First-principles data

## GaSb (F-43m), in compression along [100], other stresses relaxed
r²SCAN results
stiffness of the softest long-wavelength acoustic wave (at 14% compressive strain): 8.4 GPa